First-principles data

BEEF-vdW gives trigonal PdCoSrO$_6$ (P$\bar{3}$1m, #162) a formation energy of -1.07 eV atom⁻¹.

DD-RSH-CAM gives trigonal ZrS$_2$O$_6$ (P$\bar{3}$m1, #164) a calculated minimum direct band gap of 6.862 eV and a median photon energy of the optical transitions of 12.10 eV.